First-principles data

NbFeGe (Ima2) (no spin) was studied in r²SCAN, where its cell volume per atom equals 14.0 Å³ per atom.